First-principles data

With PBE+D3(BJ), we obtain for a neutral Ga-on-P antisite (site 1 of 2) in Ga6P2AsSb3 (space group Pm) (24-atom cell, from the pure elements) (remark: doubtful: it includes the strain energy of another functional's geometry) a ΔEf of 1.39 eV.